* Y2Co3Ge in R-3m, #166: r²SCAN (remark: doubtful) c 11.69 Å
* Pb3HgSe4 in P4/mmm: PET-OMat-S (machine-learned potential) lowest ω_opt(Γ) (< 0 if imaginary) -31.89 1/cm
* MgNbOsGa in F-43m: r²SCAN harmonic average of the effective mass of holes over crystal directions 0.451 m₀
* Cs4Cu4Te3Se in Cm: MS-B86bl (remark: doubtful: it includes the strain energy of another functional's geometry) formation energy per atom -0.64 eV per atom